Simulation summary

* Mg2Ag3In (space group P-3m1): GGA-PBEsol elastic constant C33 161.9 GPa, elastic constant C44 24.04 GPa, Poisson's ratio (Hill average) 0.341, longitudinal speed of sound in a polycrystal 3.976 km/s, transverse speed of sound in a polycrystal 1.954 km/s, elastic Debye temperature 248.8 K
* Ta3Nb2W5 (110) surface (space group P2/m), d_slab = 9.5 Å: optPBE-vdW (remark: doubtful: it includes the strain energy of another functional's geometry) surface energy 3.2 J/m2